Calculations on a surface Si atom (bonded to 3 C, and to C of the adsorbate; level with the adsorbate-free surface's top heavy atom) beside intact adsorbed pyridine on clean 4H-SiC (112̄0) (0.93 nm⁻² coverage) with r²SCAN+rVV10 yield a shortest bond length Si-C of 1.82 Å, a longest bond length Si-C of 1.90 Å and a bond length Si-C (to the adsorbate) of 1.92 Å.
Calculations on a Si atom (in C6H18BiClSbSi2; bonded to 3 C and Sb; one of 2 alike) of the adsorbed product of the step O-BiCl2* + Sb(SiMe3)3 → O-BiCl(Sb(SiMe3)2)* + SiMe3Cl (earlier: BiCl3 binds at O-H and loses Cl as HCl) on α-cristobalite SiO₂(101) surface with 4.9 single silanol groups per nm² (0.61 nm⁻² coverage) with r²SCAN+rVV10 (remark: the product may have lower forms) yield a shortest bond length Si-C of 1.86 Å, a longest bond length Si-C of 1.87 Å, a bond length Si-Sb of 2.59 Å and a height above the adsorbate-free surface's top heavy atom of 2.7 Å.
Calculations on a Si atom (in C3H9Si; bonded to 3 C, and to O of the surface) of reacted SiMe3Cl (split into C3H9Si (on O) and Cl (on Y)) on hydroxyl-terminated bixbyite Y₂O₃(111) with 3.1 bridging OH groups per square nanometer (0.52 nm⁻² coverage) with r²SCAN+rVV10 (remark: other products may be lower) yield a shortest bond length Si-C of 1.87 Å, a longest bond length Si-C of 1.88 Å, a bond length Si-O (to the surface) of 1.64 Å and a height above the adsorbate-free surface's top heavy atom of 1.8 Å.